Computed values

Tl3CaIn3I8 in R-3m; r2SCAN+rVV10; mean Bader atomic volume of thallium 33.8 Å3; mean Bader atomic volume of calcium 14.9 Å3; mean Bader atomic volume of indium 32.2 Å3; mean Bader atomic volume of iodine 50.8 Å3
Rb$_{6}$IBr$_{5}$ in C2/m, monoclinic; HSE06; computed band-gap energy 5.19 eV
SrCuZn11 in C2/m; r2SCAN; minimum Cu–Zn interatomic distance 2.51 Å; minimum Zn–Zn interatomic distance 2.51 Å; minimum Sr–Zn interatomic distance 3.20 Å
Fe6Ge2Si in P-62m; r2SCAN; unscreened Drude plasma energy 3.35 eV; lowest bare plasma energy over all polarisations 3.18 eV; lowest plasmon frequency 21.00 eV; localized surface plasmon resonance quality factor −ε$_{1}$/ε$_{2}$ at 633 nm 0.18; solar absorptance α$_{s}$ (opaque) 40 %; daylight transmittance of a 10 nm film 21 %
Ni3Zn4 in R-3m; r2SCAN; reflectance (λ = 450 nm) 43 %; reflectance (λ = 550 nm) 54 %; reflectance (λ = 633 nm) 60 %; reflectance (λ = 650 nm) 62 %
BiMgCoO$_{5}$ in P2$_{1}$/c, monoclinic; r2SCAN+U; mean Bader charge on bismuth atoms 2.55 e; mean Bader charge on magnesium atoms 1.77 e; mean Bader charge on cobalt atoms 1.70 e; mean Bader charge on oxygen atoms -1.20 e
Y$_{4}$Rh$_{3}$In in P4/mmm, tetragonal; r2SCAN; energy width ΔE of the hyperbolic window 0.00 eV; average interband dielectric loss factor ε″ over the 800–2500 nm band 23
CsTlCaCl$_{6}$ in P312, trigonal; r2SCAN+rVV10; in-plane (ab) hole effective mass 9.2 m₀; effective mass of holes in the c direction 16 m₀
C$_{6}$H$_{9}$IS$_{3}$ in P$\bar{1}$, triclinic; r2SCAN+rVV10 shifted to the HSE06 gap; principal refractive index at 589 nm (27° from b) 1.72; refractive index n at 46° from [100] (λ = 589 nm) 2.03; principal index of refraction at λ = 589 nm with vibration direction 44° from c 2.07
CaZn$_{8}$ in I4/mmm, tetragonal; r2SCAN; g(E$_{F}$) 0.27 per eV per atom
KHoSiS$_{4}$ in P2$_{1}$, monoclinic; r2SCAN; m*$_{h}$,b 0.99 m₀; hole mass 9° off [10$\bar{1}$] 2.7 m₀; hole mass 9° off [101] 9.1 m₀
HfTaNb$_{2}$ in Fm$\bar{3}$m, cubic; r2SCAN; minimum Hf–Nb interatomic distance 2.91 Å; minimum Ta–Nb interatomic distance 2.91 Å
Cu2ZnSiSeS3 in Cm; r2SCAN shifted to the HSE06 gap; n(0) 2.56; high-frequency dielectric constant 6.53; refractive index n (λ = 589 nm) 2.73; static electronic birefringence 0.092; Δn at 589 nm 0.104; E$_{onset}$ (direct absorption, α = 1/μm) 2.38 eV
BiCrS2 in R-3m; r2SCAN; Cr quadrupolar coupling constant C$_{Q}$ (absolute value) 4.22 MHz; highest zero-field quadrupole resonance frequency of the Cr nuclei 2.11 MHz; electric field gradient V$_{zz}$ at S 4.07 ×10²¹ V/m²; S quadrupolar asymmetry parameter η$_{Q}$ 0.00; S quadrupolar coupling constant C$_{Q}$ (absolute value) 6.83 MHz; highest zero-field quadrupole resonance frequency of the S nuclei 3.42 MHz
Hf$_{2}$Ru$_{5}$AlB$_{2}$ in P4/mbm, tetragonal; r2SCAN; optical dielectric constant (real part, 633 nm) 9.9; imaginary part of the dielectric function at 633 nm 13
Cs$_{2}$SrCeSe$_{4}$ in P2/m, monoclinic; r2SCAN+rVV10; minimum Ce–Se interatomic distance 2.83 Å; minimum Sr–Se interatomic distance 3.09 Å; minimum Cs–Se interatomic distance 3.52 Å
Au3Zn8 in C2/m; r2SCAN; B$_{0}$ 119 GPa
TaGa$_{2}$Al in I4/mmm, tetragonal; r2SCAN; computed E$_{g}$ (with SOC) 0.00 eV
NiSeO$_{3}$ in C2/m, monoclinic; r2SCAN+U+rVV10; mean Bader atomic volume of nickel 9.5 Å3; mean Bader atomic volume of selenium 15.4 Å3; mean Bader atomic volume of oxygen 13.3 Å3
C$_{18}$H$_{28}$Cl$_{2}$F$_{10}$P$_{2}$Pd in P$\bar{1}$, triclinic; r2SCAN+rVV10 shifted to the HSE06 gap; E$_{onset}$ (direct absorption, α = 1/μm) 4.42 eV; computed blueshift of the absorption onset from the bandgap 0.51 eV; E$_{onset}$ (direct absorption, α = 10/μm) 4.45 eV; absorption coefficient at 589 nm from direct transitions 0.00 per μm; maximum theoretical PV efficiency for a 0.5-micrometer-thick absorber (direct absorption only) 0.0 %
Sr$_{4}$RhAu in P4/mmm, tetragonal; r2SCAN; energy width ΔE of the hyperbolic window 0.00 eV; average interband dielectric loss factor ε″ over the 800–2500 nm band 29
CaEu$_{2}$Cu$_{2}$O$_{6}$ in C2/c, monoclinic; HSE06; computed band-gap energy 1.78 eV
Y2Mg3Cu in R-3m; r2SCAN; mean Bader charge on yttrium atoms 1.17 e; mean Bader charge on copper atoms -2.40 e
La$_{3}$Ni$_{2}$Ge$_{4}$ in C2/m, monoclinic; r2SCAN; volume-specific absorption cross-section σ$_{abs}$/V of a small sphere in H₂O (400–700 nm) 15 μm²/μm³; volume-specific absorption cross-section σ$_{abs}$/V of a small sphere in H₂O (700–1350 nm) 7.4 μm²/μm³
UAl$_{3}$C$_{3}$ in P6$_{3}$/mmc, hexagonal; r2SCAN; color coordinate L* 66; colour parameter a* -2; CIE b* 5; chroma in the CIE L*a*b* colour space 5
Ni$_{2}$Pt$_{5}$Ga in Pbam, orthorhombic; r2SCAN; Ni-site μ$_{spin}$ magnitude (incl. SOC) 0.95 Bohr magnetons
Mn$_{2}$ZnN in Cmcm, orthorhombic; r2SCAN; volume 11.7 A^3/atom
Ti$_{3}$Ta$_{2}$Al$_{2}$ in R$\bar{3}$m, rhombohedral; r2SCAN; Ta-site μ$_{spin}$ magnitude (incl. SOC) 0.25 Bohr magnetons
Zr$_{3}$ZnC in Cmmm, orthorhombic; r2SCAN; product of resistivity and electron mean free path along the least favourable axis 39.5 ×10⁻¹⁶ Ω m²
Au$_{4}$SnSb in F$\bar{4}$3m, cubic; r2SCAN; computed band-gap energy 0.00 eV
NaCl-type PuBi; r2SCAN+rVV10; B$_{0}$ 52 GPa; vs observed: bulk modulus = 61 GPa (NaCl type)
Fe$_{2}$Ga in Pnma, orthorhombic; r2SCAN; elastic constant C$_{11}$ 244 GPa; elastic constant C$_{12}$ 133 GPa; elastic constant C$_{13}$ 59.6 GPa; elastic constant C$_{22}$ 152 GPa; elastic constant C$_{23}$ 163 GPa; elastic constant C$_{33}$ 223 GPa